When RuO(OH)* → RuO$_{2}$* + H* on Ru(0001) is calculated with harmonic transition-state theory on optB88-vdW//rev-vdW-DF2 (remark: the same calculation in rev-vdW-DF2 missed its lab check on barriers), the log10 of the forward rate constant in s⁻¹ (200 °C) is 4.0, the log10 of the forward rate constant in s⁻¹ (300 °C) is 5.6, the log10 of the forward rate constant in s⁻¹ (400 °C) is 6.7 and the log10 of the backward rate constant in s⁻¹ (300 °C, per site at unit coverages) is 5.1.
We ran harmonic transition-state theory on r2SCAN+rVV10//rev-vdW-DF2 on the reaction MoH2(EtCp)2* → MoH2(EtCp)* + (EtCp)* on Mo(110) (remark: the same calculation in rev-vdW-DF2 missed its lab check on barriers; it probably has a faster way to split) and found that its log10 of the forward rate constant in s⁻¹ (200 °C) is 8.5, its log10 of the forward rate constant in s⁻¹ (300 °C) is 9.3, its log10 of the forward rate constant in s⁻¹ (400 °C) is 9.8, its log10 of the backward rate constant in s⁻¹ (300 °C, per site at unit coverages) is 5.1 and its log10 of the reaction probability per collision from the gas (300 °C) is 0.0.